* H interstitial defect in the vicinity of the nitrided SiO₂/4H-SiC{0001} polar-face interface, 1.5 Å into the amorphous SiO2 from interface 1, the Si face, (0001), of 4H-SiC against nitrided SiO2, bonded to 1 C at charge +2, bonded to 1 C at charge -1: DFT (r2SCAN) (remark: one site in one model; shallow levels aren't counted; includes a wider rearrangement of the stack) stable charge with the Fermi level at the VBM of 4H-SiC 1 e, stable charge with the Fermi level at the CBM of 4H-SiC -1 e